Computed values

Li7N2H in R-3m, rhombohedral by DFT (r2SCAN) => calculated band gap 1.17 eV
Cs2Ni3RhF12 in R-3m by hybrid DFT (HSE06) => calculated band gap 0.00 eV
CsLiCeO3 in Cmcm, orthorhombic by hybrid DFT (HSE06) => calculated band gap 4.21 eV
LaHgTc2O8 in P-3m1 by hybrid DFT (HSE06) => calculated band gap 0.00 eV
K2PbTeO6 in R3, rhombohedral by hybrid DFT (HSE06) => calculated band gap 3.11 eV
CsOsNbO6 in Imma, orthorhombic by DFT (r2SCAN) => calculated band gap 0.00 eV
Li4PaS4 in C2/m, monoclinic by DFT (r2SCAN) => calculated band gap 0.83 eV
NaTlSiO4 in Pnma, orthorhombic by hybrid DFT (HSE06) => calculated band gap 2.90 eV
Li3NpSb2Se6 in C2/m, monoclinic by hybrid DFT (HSE06) => calculated band gap 1.84 eV
Na2UO4 in Cmmm, orthorhombic by hybrid DFT (HSE06) => calculated band gap 4.02 eV
C11H12ClO4P in P-1, triclinic by hybrid DFT (HSE06) => calculated band gap 3.53 eV
CaMg2Pd in Cmcm, orthorhombic by DFT (r2SCAN) => calculated band gap 0.00 eV